Computed values

1. Pd5P (1 3 0) surface [Cmcm]: PET-MAD transition-state energy for CH4 dissociation (MLIP energies and geometries) 0.64 eV, MLIP molecular adsorption energy of CH4 (MLIP-relaxed structures) -0.26 eV, MLIP energy of adjacent coadsorbed CH4 fragments (MLIP-relaxed structures) 0.20 eV